DFT results

formula; space group; observed; functional; formation enthalpy [eV/atom]
OsSi2; No. 225; OsSi2 (Cmce): formation enthalpy = -24.6 kcal/mol (298 K); MACE-MPA-0 (machine-learned potential); -0.16
ordered Mg0.4Cd0.6S; No. 8; -; r2SCAN meta-GGA; -1.16
TaWMo2; Cmmm; -; optPBE-vdW; -0.07
AlNaS2; No. 166; -; RPA@r²SCAN; -1.27
LaIrGaN; P4/nmm; -; BEEF-vdW; -0.82
PbCrS2; No. 166; -; DFT (PBEsol); -0.57
Na2Sr2AsPO8; No. 38; -; MACE-MPA-0 (machine-learned potential); -2.48
Al6Fe3Ti2Hf; No. 44; -; DFT (PBEsol); -0.36